Simulation summary

Compound; Space group; Case; Method; Remark; Result
(0001) In₂Zr₆P₃S₆ surface; R3̄; -; DFT-r2SCAN; -; surface formation energy 0.07 J m⁻²
YPdGa; Pnma; -; DFT-r2SCAN; -; "density 7.49 g/cm³; formation energy with respect to competing phases -44 meV/atom; cohesive energy 4.63 eV/atom; Fermi-level density of states 0.56 per eV per atom"
Fe2GaB2; Cmmm; compare: mixture; LDA against the same mixture relaxed again; -; LDA decomposition energy (compound minus competing-phase mixture) 51 meV/atom
CsSr₃Cu₁₁AuO₁₆; C2/m; -; DFT-HSE06; -; atomic volume 14.6 Å^3/atom
(100) ordered NiGe₀.₅Si₀.₅ surface; P2₁/c; slab: large; DFT-r2SCAN; -; "E_ad of H using r²SCAN -0.28 eV; E_ad of O using r²SCAN 0.65 eV; r2SCAN adsorption energy of H relative to that of O -0.92 eV"
(112̄0) Ca₃MoO₆ surface; R3; against: GaAs; HSE06, as a correction to r²SCAN+U; a learned potential puts a cut that couldn't be used 0.14 J/m² lower; "HSE06 ionization potential 7.30 eV; electron affinity χ calculated with HSE06 3.18 eV"
PbBe₃O₄; P6̄2c; -; DFT-r2SCAN; -; formation energy -2.43 eV/atom
Sc₂AlN; P6₃/mmc; -; DFT-r2SCAN; -; "maximum atomic magnetic moment μ_max 0.14 μ_B; saturation magnetisation μ_0M_s 0.13 T; absolute value of the spin polarization at E_F 7 %; energy by which FM order is favored over the best competing order 16.3 meV per magnetic atom"
NiWN₂; P6₃/mmc; -; DFT-r2SCAN; -; "maximum atomic magnetic moment μ_max 1.38 μ_B; saturation magnetisation μ_0M_s 0.00 T; absolute value of the spin polarization at E_F 0.00 %; energy by which FM order is favored over the best competing order -92 meV per magnetic atom"
Mg₄B₆O₁₃; I4̄3m; face: (1 1 0), atoms: as cut; a search for surface states (r²SCAN); -; calculated part of the energy gap E_g taken up by surface states 5.58 eV
CaCu₅Al₇; Imm2; -; DFT-r2SCAN; -; calculated E_gap 0.00 eV
ThRhAsO; P4/nmm; -; DFT-r2SCAN; -; compression modulus 159 GPa